Calculated properties

An O atom (in C5HF6O2; bonded to C, and to Ga of the surface; O-C 1.32 Å, O-surface Ga 1.87 Å) of reacted hexafluoroacetylacetone (enol) (split into C5HF6O2 (on Ga and N) and H (on N)) on bare GaN(10$\bar{1}$0) surface (adsorbed at a surface density of 1.01 × 10¹⁴ per cm²) was studied in PBEsol ΔSCF on r²SCAN+rVV10 geometries (remark: its lab check passed, but had no case like this; other products may be lower), where its O 1s core ionization energy (relative to the vacuum level of the surface with no adsorbate, calibrated using one experimental peak) equals 536.85 eV.
A Zn atom (bonded to 4 O; 3.73 Å from the defect) at interstitial H (charge -1; as H on metal; nearest metals Zn at 1.6 Å, Zn at 1.6 Å, In at 2.9 Å, In at 2.9 Å and In at 3.2 Å) in amorphous In-Zn oxide (In:Zn = 1:1) was studied in LAK on r²SCAN geometries (remark: such values missed their lab check; a learned potential made the glass; usually not the lowest form at this charge; includes a lasting rearrangement of the glass), where its ⁶⁷Zn C_Q equals 11.3 MHz.
The recoil ejection of HfCl from the surface of reconstructed, initially unterminated m-HfO$_2$(001) with 2 Cl substituting for each O (2.8 per nm²) (kick along the outward surface normal applied to HfCl as a unit, 3 Hf-O and 1 Hf-Cl surface bonds, Hf 2.27 Å beneath the topmost atom, 1.06 nm² supercell, T = 0 K) was studied in r²SCAN molecular dynamics (remark: not checked against measurements), where its outward translational energy of desorbed HfCl$_2$O (estimated, 12.52 eV recoil) equals 0.97 eV, its outward translational energy of desorbed HfCl$_2$O (estimated, 15.64 eV recoil) equals 3.50 eV and its outward translational energy of desorbed HfCl$_2$O (estimated, 26.07 eV recoil) equals 11.20 eV.
A surface W atom (bonded to 2 O and 10 W, and to In of the adsorbate; 1.2 Å below the adsorbate-free surface's top heavy atom) beside the adsorbed product of the step InMe3 → InMe2* + Me* on W(110), with half a layer of O in threefold hollows (2×1) (coverage 0.88 per nm²) was studied in PBEsol ΔSCF on r²SCAN+rVV10 geometries (remark: its lab check passed, but had no case like this; the product may have lower forms), where its W 4f7/2 binding energy (referenced to the Fermi level, calibrated to one measured line) equals 31.67 eV and its W 4f7/2 relative binding energy (substrate line set to zero) equals 0.28 eV.
Within HISS, gallium vacancy in the vicinity of the interface between a pseudomorphic Al$_{0.25}$Ga$_{0.75}$N layer and GaN(0001) (1.6 Å into the GaN from interface 2 (N-face (000$\bar{1}$) GaN against Al$_{0.25}$Ga$_{0.75}$N), site bonded to 4 N) (remark: one site in one model; the defect moves or rebonds away from this site; a broken-symmetry spin state; the same calculation in HSE06 missed its lab check) is found to have an effective Hubbard correlation energy U of the defect at charge +2 of -1.38 eV and an effective Hubbard correlation energy U of the defect at charge +1 of 1.19 eV.
Within r²SCAN ΔSCF on r²SCAN+rVV10 geometries, a C atom (bonded to 3 H and N) of intact adsorbed HNEtMe on bare Cu(111) (coverage 1.14 per nm²) (remark: not checked against measurements) is found to have a core-level C 1s binding-energy shift (relative to C bonded to 3 H and N in gaseous HNEtMe, after adding the adsorbate-free surface's work function) of -0.65 eV, an initial-state part of the C 1s shift (relative to C bonded to 3 H and N in gaseous HNEtMe, after adding the adsorbate-free surface's work function) of 1.61 eV and a final-state (screening) part of the C 1s shift (relative to C bonded to 3 H and N in gaseous HNEtMe, after adding the adsorbate-free surface's work function) of -2.26 eV.
the gas-phase dissociative ionization e⁻ + MnCp(CO)(NH3) → MnCp(CO)⁺ + NH3 + 2 e⁻ was studied in B2GP-PLYP-D3(BJ)//ωB97X-D3(BJ) (remark: not checked against measurements; a ground state's spin is unsure; spin-contaminated), where its thermochemical onset at 0 K equals 6.30 eV.
gaseous InMe3 (name: trimethylindium (TMIn)) was studied in G0W0@ωB97X-D3(BJ)//ωB97X-D3(BJ) (remark: not checked against measurements), where its binding energy of occupied level 2, counted from the highest, with levels of like energy grouped equals 12.9 eV, its binding energy of occupied level 3, counted from the highest, with levels of like energy grouped equals 13.6 eV, its binding energy of occupied level 4, counted from the highest, with levels of like energy grouped equals 21.4 eV, its binding energy of occupied level 5, counted from the highest, with levels of like energy grouped equals 23.8 eV and its binding energy of occupied level 6, counted from the highest, with levels of like energy grouped equals 23.8 eV.